Computed values

| formula | case | theory | electron band mass [m_e] |
|---|---|---|---|
| PbO | sheet | LDA | 0.34 |